First-principles data

## amorphous GaZnO_x (Ga/Zn = 5/1), O atom (bonded to 3 Ga at 1.86 to 1.93 Å), pristine, quenched model 3
HSE06 on r2SCAN geometries results
remark: such values missed their lab check; a learned potential made the glass
¹⁷O C_Q: 5.88 MHz

## amorphous InZnO_x (In/Zn = 1/5), O atom (bonded to 2 In and 2 Zn at 1.98 to 2.29 Å), pristine, quenched model 5
HSE06 on r2SCAN geometries results
remark: such values missed their lab check; a learned potential made the glass
¹⁷O C_Q: -3.01 MHz

## amorphous InGaO_x (In/Ga = 1/5), O atom (bonded to 3 Ga; 2.55 Å from the defect) at an O vacancy (charge +2; the missing O was bonded to 3 Ga; nearest metals Ga at 2.2 Å, Ga at 2.6 Å, Ga at 2.9 Å, Ga at 3.1 Å and Ga at 3.1 Å)
r2SCAN results
remark: such values missed their lab check; a learned potential made the glass
¹⁷O C_Q: 6.71 MHz
electric-field-gradient (EFG) asymmetry η: 0.15

## amorphous InZnO_x (In/Zn = 1/3), O atom (bonded to 1 In and 3 Zn; 3.03 Å from the defect) at interstitial H (charge +1; as a hydroxyl; nearest metals Zn at 2.3 Å, Zn at 2.4 Å, In at 2.7 Å, Zn at 2.9 Å and Zn at 3.2 Å)
HSE06 on r2SCAN geometries results
remark: such values missed their lab check; a learned potential made the glass; includes a lasting rearrangement of the glass; the sign means little, as η is near 1
¹⁷O C_Q: -2.53 MHz

## amorphous In-Ga oxide (In:Ga = 3:1), O atom (bonded to 2 In and 1 Ga; 4.00 Å from the defect) at interstitial H (charge +1; as a hydroxyl; nearest metals Ga at 2.4 Å, In at 2.6 Å, In at 2.7 Å, In at 2.9 Å and In at 3.1 Å)
LAK on r2SCAN geometries results
remark: such values missed their lab check; a learned potential made the glass
¹⁷O C_Q: 3.26 MHz

## amorphous InGaZnO_x (In/Ga/Zn molar ratio 3/2/1), O atom (bonded to 1 In and 2 Ga at 1.83 to 2.17 Å), pristine, quenched model 8
HSE06 on r2SCAN geometries results
remark: such values missed their lab check; a learned potential made the glass
¹⁷O C_Q: 5.14 MHz

## amorphous GaZnO_x (Ga/Zn = 2/1), O atom (bonded to 2 Ga and 1 Zn at 1.82 to 1.99 Å) (the lower in coupling of 2 such), pristine, quenched model 6
r2SCAN results
remark: such values missed their lab check; a learned potential made the glass; the sign means little, as η is near 1
¹⁷O C_Q: 5.30 MHz
electric-field-gradient (EFG) asymmetry η: 0.90

## amorphous InGaZnO_x (In/Ga/Zn molar ratio 1/3/6), O atom (of a hydroxyl; neighbours Zn at 2.02 Å (which has 4 O), Ga at 2.10 Å (5 O), Zn at 2.28 Å (3 O); H at 0.967 Å; 0.97 Å from the defect) at interstitial H (charge -1; as a hydroxyl; nearest metals Zn at 2.3 Å, Zn at 2.5 Å, Ga at 2.6 Å, Ga at 2.6 Å and Zn at 2.7 Å)
LAK on r2SCAN geometries results
remark: such values missed their lab check; a learned potential made the glass; it may ionize in a larger cell; metals trap two of the electrons, and in HSE06 such forms are almost never as stable as charge +1
¹⁷O C_Q: -6.68 MHz
electric-field-gradient (EFG) asymmetry η: 0.15

## amorphous InGaZnO_x (In/Ga/Zn molar ratio 1/4/1), O atom (bonded to 3 Ga at 1.82 to 1.99 Å), pristine, quenched model 7
r2SCAN results
remark: such values missed their lab check; a learned potential made the glass
¹⁷O C_Q: 3.93 MHz
electric-field-gradient (EFG) asymmetry η: 0.42

## amorphous InGaO_x (In/Ga = 2/1), O atom (bonded to 2 In and 1 Ga; 2.56 Å from the defect) at an O vacancy with one H 4.4 Å away (charge +1; as H on metal; the missing O was bonded to 1 In and 2 Ga; the metals nearest to the vacant site are Ga at 2.1 Å, Ga at 2.5 Å, In at 2.7 Å, In at 3.1 Å and Ga at 3.2 Å)
r2SCAN results
remark: such values missed their lab check; a learned potential made the glass
¹⁷O C_Q: 4.80 MHz
electric-field-gradient (EFG) asymmetry η: 0.72

## amorphous In-Zn oxide (In:Zn = 5:1), O atom (bonded to 3 In; 2.91 Å from the defect) at an O vacancy with one H 4.1 Å away (charge +1; as H on metal; the missing O was bonded to 4 In; the metals nearest to the vacant site are In at 2.2 Å, In at 2.3 Å, In at 2.5 Å, In at 2.7 Å and Zn at 2.9 Å)
r2SCAN results
remark: such values missed their lab check; a learned potential made the glass
¹⁷O C_Q: 6.12 MHz
electric-field-gradient (EFG) asymmetry η: 0.75

## amorphous InGaO_x (In/Ga = 1/1), O atom (bonded to 2 In and 1 Ga; 3.28 Å from the defect) at an O vacancy (charge +2; the missing O was bonded to 3 In and 1 Ga; nearest metals In at 2.0 Å, In at 2.1 Å, Ga at 2.3 Å, In at 2.5 Å and Ga at 3.3 Å)
r2SCAN results
remark: such values missed their lab check; a learned potential made the glass
¹⁷O C_Q: 2.36 MHz
electric-field-gradient (EFG) asymmetry η: 0.60

## amorphous In-Zn oxide (In:Zn = 2:1), O atom (bonded to 3 In and 1 Zn; 3.50 Å from the defect) at interstitial H (charge -1; as H on metal; nearest metals Zn at 1.6 Å, Zn at 2.2 Å, Zn at 2.7 Å, In at 2.8 Å and Zn at 3.0 Å)
HSE06 on r2SCAN geometries results
remark: such values missed their lab check; a learned potential made the glass; usually not the lowest form at this charge; includes a lasting rearrangement of the glass; the sign means little, as η is near 1
¹⁷O C_Q: -2.68 MHz

## amorphous InGaZnO_x (In/Ga/Zn molar ratio 10/1/1), O atom (bonded to 1 In and 3 Zn; 3.78 Å from the defect) at interstitial H (charge +1; as a hydroxyl; nearest metals In at 2.6 Å, Ga at 2.7 Å, In at 2.7 Å, In at 3.3 Å and In at 3.4 Å)
r2SCAN results
remark: such values missed their lab check; a learned potential made the glass; includes a lasting rearrangement of the glass
¹⁷O C_Q: -1.78 MHz
electric-field-gradient (EFG) asymmetry η: 0.57

## amorphous GaZnO_x (Ga/Zn = 1/5), O atom (bonded to 4 Zn; 3.16 Å from the defect) at an O vacancy (charge 0; the missing O was bonded to 1 Ga and 3 Zn; nearest metals Zn at 1.5 Å, Zn at 1.6 Å, Zn at 1.6 Å, Ga at 2.6 Å and Zn at 3.2 Å)
r2SCAN results
remark: such values missed their lab check; a learned potential made the glass
¹⁷O C_Q: -2.09 MHz
electric-field-gradient (EFG) asymmetry η: 0.16

## amorphous InGaO_x (In/Ga = 1/2), O atom (bonded to 1 In and 2 Ga; 2.75 Å from the defect) at an O vacancy holding one H (charge -1; as H on metal; the missing O was bonded to 1 In and 2 Ga; nearest metals Ga at 1.5 Å, In at 1.6 Å, Ga at 2.3 Å, Ga at 3.3 Å and In at 3.4 Å)
LAK on r2SCAN geometries results
remark: such values missed their lab check; a learned potential made the glass; metals trap two of the electrons, and in HSE06 such forms are almost never as stable as charge +1
¹⁷O C_Q: 4.71 MHz

## amorphous InZnO_x (In/Zn = 1/2), O atom (bonded to 2 In and 2 Zn; 2.77 Å from the defect) at an O vacancy (charge +2; the missing O was bonded to 2 In and 2 Zn; nearest metals Zn at 2.2 Å, In at 2.5 Å, Zn at 2.6 Å, In at 2.6 Å and Zn at 3.3 Å)
HSE06 on r2SCAN geometries results
remark: such values missed their lab check; a learned potential made the glass
¹⁷O C_Q: -2.11 MHz

## glassy In2O3, O atom (bonded to 4 In; 3.88 Å from the defect) at interstitial H (charge +1; as a hydroxyl; nearest metals In at 2.5 Å, In at 2.6 Å, In at 2.7 Å, In at 2.8 Å and In at 2.9 Å)
r2SCAN results
remark: such values missed their lab check; a learned potential made the glass
¹⁷O C_Q: 2.60 MHz
electric-field-gradient (EFG) asymmetry η: 0.62

## amorphous In-Ga-Zn oxide (In:Ga:Zn = 2:1:2), O atom (bonded to 2 In and 1 Zn; to 2 In, 1 Ga and 1 Zn without the defect; 3.10 Å from the defect) at interstitial H (charge +1; as a hydroxyl; nearest metals Zn at 2.5 Å, In at 2.7 Å, Zn at 2.7 Å, In at 2.8 Å and In at 3.5 Å)
r2SCAN results
remark: such values missed their lab check; a learned potential made the glass; includes a lasting rearrangement of the glass; the sign means little, as η is near 1
¹⁷O C_Q: -3.52 MHz
electric-field-gradient (EFG) asymmetry η: 0.91

## amorphous Ga-Zn oxide (Ga:Zn = 1:1), O atom (bonded to 2 Ga and 2 Zn; 3.02 Å from the defect) at an O vacancy (charge +2; the missing O was bonded to 4 Zn; nearest metals Zn at 2.3 Å, Zn at 2.5 Å, Zn at 2.7 Å, Zn at 2.7 Å and Ga at 3.3 Å)
HSE06 on r2SCAN geometries results
remark: such values missed their lab check; a learned potential made the glass
¹⁷O C_Q: 2.77 MHz

## amorphous InGaZnO_x (In/Ga/Zn molar ratio 5/1/6), O atom (bonded to 4 Zn; 3.13 Å from the defect) at an O vacancy (charge 0; the missing O was bonded to 2 In and 2 Zn; nearest metals In at 1.6 Å, In at 1.9 Å, Zn at 2.3 Å, Zn at 2.7 Å and Zn at 2.9 Å)
HSE06 on r2SCAN geometries results
remark: such values missed their lab check; a learned potential made the glass
¹⁷O C_Q: 1.78 MHz

## amorphous GaZnO_x (Ga/Zn = 1/2), O atom (bonded to 2 Ga and 2 Zn; 3.96 Å from the defect) at interstitial H (charge -1; as a hydroxyl; nearest metals Ga at 2.3 Å, Zn at 2.4 Å, Zn at 2.6 Å, Zn at 2.7 Å and Zn at 3.0 Å)
HSE06 on r2SCAN geometries results
remark: such values missed their lab check; a learned potential made the glass; metals trap two of the electrons, and in HSE06 such forms are almost never as stable as charge +1; includes a lasting rearrangement of the glass
¹⁷O C_Q: 3.22 MHz

## amorphous InGaZnO_x (In/Ga/Zn molar ratio 3/1/1), O atom (bonded to 4 In; 2.68 Å from the defect) at an O vacancy with one H 2.7 Å away (charge -1; as H on metal; the missing O was bonded to 4 In; the metals nearest to the vacant site are In at 1.9 Å, In at 2.3 Å, In at 2.6 Å, In at 2.7 Å and In at 2.8 Å)
r2SCAN results
remark: such values missed their lab check; a learned potential made the glass; it may ionize in a larger cell; metals trap two of the electrons, and in HSE06 such forms are almost never as stable as charge +1
¹⁷O C_Q: 3.17 MHz
electric-field-gradient (EFG) asymmetry η: 0.51

## amorphous InGaZnO_x (In/Ga/Zn molar ratio 5/1/3), O atom (bonded to 1 In, 2 Ga and 1 Zn; to 2 Ga and 1 Zn without the defect; 3.12 Å from the defect) at an O vacancy (charge +2; the missing O was bonded to 2 In and 1 Ga; nearest metals In at 1.4 Å, In at 2.5 Å, Zn at 2.9 Å, Ga at 3.0 Å and Zn at 3.3 Å)
r2SCAN results
remark: such values missed their lab check; a learned potential made the glass; includes a lasting rearrangement of the glass
¹⁷O C_Q: -2.28 MHz
electric-field-gradient (EFG) asymmetry η: 0.86